[DFT-HSE06] BN (space group F-43m), Ag migration by the interstitial mechanism, zinc-blende, charge +1: migration barrier (in all three dimensions) = 1.57 eV
[DFT-HSE06] zircon-type HfSiO4, indium hopping between interstitial positions, charge state +1: migration barrier (along [0 0 1]) = 0.28 eV
[r2SCAN on a learned potential's paths] B3 BeTe, beryllium hopping between interstitial positions, ion charge: 2, path: the easiest: migration barrier = 0.23 eV
[DFT-HSE06] rutile SnO2, diffusion of oxygen-site fluorine via oxygen vacancies, charge state +1 (remark: The lowest form has the vacancy as far from the guest as the definition allows, so they may repel, and be kept together only by the definition; In r2SCAN, at the highest saddle, a mostly filled level lies 0.13 eV above the host's conduction edge, so with that method's gap the defect may not hold this charge there): migration barrier (in all three dimensions) = 2.67 eV, top of the highest hop in which the guest moves = 2.21 eV